DFT results

| Compound | Space group | Theory | Volume-normalized absorption cross section of a small nanosphere in water (400–700 nm) [μm²/μm³] | Volume-normalized absorption cross section of a small nanosphere in water (700–1350 nm) [μm²/μm³] |
|---|---|---|---|---|
| KCuCoSe3 | No. 11 | r²SCAN | 19 | 5.0 |
| PuHSe | No. 187 | r²SCAN | 3.2 | 4.9 |
| CaAl3 | P63/mmc | r²SCAN | 12 | 3.5 |
| ScMgNb | No. 129 | r²SCAN | 15 | 4.4 |
| Sc4NbRh5 | No. 123 | r²SCAN | 19 | 5.5 |
| LaY3Te4 | Cmmm | r2SCAN+rVV10 | 27 | 18 |
| FeCoGaGe | No. 216 | r²SCAN | 17 | 4.1 |
| CaIrIn5 | No. 123 | r²SCAN | 16 | 4.0 |
| ZrNiIn | No. 189 | r²SCAN | 12 | 3.3 |
| MgRh6Zn5 | Immm | r²SCAN | 21 | 6.5 |
| CaZnPb | P63mc | r²SCAN | 9.1 | 2.0 |
| SrPtCd | Pnma | r²SCAN | 21 | 6.8 |
| Ti6CS2 | No. 12 | r²SCAN | 15 | 4.7 |
| Nb4Ir5Al | No. 123 | r²SCAN | 8.8 | 6.8 |
| Cu2MgAlS4 | I-42m | r²SCAN | 2.6 | 14 |
| Cu2SiTe4 | No. 121 | r2SCAN+rVV10 | 11 | 23 |